First-principles data

With HSE06, we obtain for In substituting for Au in Ni2AuSe3 (space group P-3m1) (1 in 6) an energy of substitution of -1.38 eV.